Simulation summary

WAsO5 (Pnma); DFT (PBEsol); V/N: 15.3 Å^3/atom
full-Heusler GaMnCo2; DFT (PBEsol); bulk modulus B: 220 GPa
AuAgCs2I3Cl3 (No. 38), Amm2 ordered phase, 67% dissimilar pairs; DFT (PBE); ΔE relative to the Fmm2 configuration: -5.358 meV per atom
PbSnSeTe (P4/mmm); DFT-LDA; V/N: 29.0 Å^3/atom
ordered Hf0.75Zr0.25S2 (No. 12); HSE06@PBE; calculated smallest direct gap: 1.187 eV
NbHfC2 (No. 166); DFT-LDA; density of states within about 0.2 eV of the Fermi energy: 0.281 states/eV per atom
AlAgPd2Li4 (No. 166); MACE-MPA-0 (machine-learned potential); ΔEf: -0.36 eV per atom
Nb2Ta (No. 69), under biaxial strain of -2.4% in the (001) plane, other dimensions fixed; DFT (PBE); average nearest-neighbor distance: 2.805 Å; shortest Nb–X distance (X in the first shell): 2.805 Å; first-shell Nb bond distance (max.): 2.848 Å
GeSi3O8 (Cmmm); SevenNet-l3i5+D3(BJ) (machine-learned potential); V/N: 8.2 Å^3/atom
ordered In0.5Ga0.5P (No. 8), uniaxially strained by +1.5% along [100], zero transverse strain; PBE0@PBE; calculated smallest direct gap: 2.011 eV [experiment: unstrained In0.5Ga0.5P (alloy, F-43m): band gap 1.98 eV]
MnBaNaF6 (No. 9); PBE+U; total magnetic moment per atom: 0.44 μB per atom
PdPt3GeSi3 (No. 6), +4.5% biaxial strain parallel to (100); r2SCAN meta-GGA; density of states within about 0.2 eV of the Fermi energy: 0.320 states/eV per atom
ordered Hg0.5Zn0.5S (No. 8), -0.8% biaxial strain parallel to (001); PET-MAD-S 1.6+D3(BJ) (machine-learned potential); E_strained − E_unstrained: 0.692 meV per atom; average in-plane stress (tensile positive): -0.622 GPa
AlV4C3 MAX phase, under biaxial strain of +4.5% in the (0001) plane, other dimensions fixed; WC; density of states within about 0.4 eV of the Fermi energy: 0.561 states/eV per atom
ordered AlSe0.5S0.5, 2D form, biaxial in-plane strain ε = +6%; revPBE; electron band mass: 0.38 m_0
YTaO4 (P-4m2); HSE06@PBE; calculated band-gap energy: 4.39 eV [experiment: YTaO4 (phase not stated): optical gap 5.2 eV (luminescence excitation spectrum)]